{"compound": "ZrSnS₄", "space_group": "Imma, No. 74", "system": "(110) slab, thickness t = 5.1 Å", "method": "LDA", "electron affinity [eV]": 5.28}
{"compound": "HfGeO₄", "space_group": "I-4m2, No. 119", "system": "(100) slab, thickness t = 7.7 Å", "method": "PBE", "electron affinity [eV]": 3.81}
{"compound": "PbCdSeTe", "space_group": "R3m, No. 160", "system": "(11-20) slab, thickness t = 4.3 Å", "method": "LDA", "electron affinity [eV]": 3.72}
{"compound": "MgZnSe2", "space_group": "P63mc", "system": "(10-10) surface, 10.6 Å film", "method": "HSE06", "electron affinity [eV]": 4.18}
{"compound": "WSSe", "space_group": "P-3m1", "system": "sheet, 1 layer", "method": "PBE+D3(BJ)", "remark": "doubtful", "electron affinity [eV]": 3.23}
{"compound": "WSTe", "space_group": "R3m, No. 160", "system": "2D form, 2 ML", "method": "PBE+D3(BJ)", "remark": "doubtful", "electron affinity [eV]": 5.63}
{"compound": "rock-salt BaSe", "space_group": "Fm-3m", "system": "(110) surface, 6.9 Å film", "method": "HSE06@PBE", "electron affinity [eV]": 2.18, "measured": "BaSe (cubic, Fm-3m): electron affinity 0.95 eV (298 K)"}
{"compound": "tetragonal HfO₂", "system": "(100) slab, thickness t = 7.1 Å", "method": "PBEsol", "electron affinity [eV]": 2.11, "measured": "HfO2 (phase not stated): electron affinity 2.5 eV"}